When Zr3Si3N8 in R3, no. 146 is calculated with PET-OMat-S (machine-learned potential), the E_form is -1.16 eV/atom.